Simulation summary

orthorhombic zirconium(IV) oxide in Pca2_1, orthorhombic, polar orthorhombic structure with a > c > b, pulled along [010], all other stress components relaxed to zero; r2SCAN; initial modulus of elasticity: 314 GPa
ZrN in Fm-3m, in tension along [221], other stresses relaxed; r2SCAN; initial modulus of elasticity: 340 GPa